DFT results

| formula | symmetry | functional | Rashba-like share of the spin pattern at the bottom of the conduction band (r2SCAN meta-GGA) [%] | valence-band-edge valley splitting calculated with r²SCAN [meV] |
|---|---|---|---|---|
| Ba4Bi2O | I4mm | r²SCAN with spin-orbit coupling | 0.00 | 0.000 |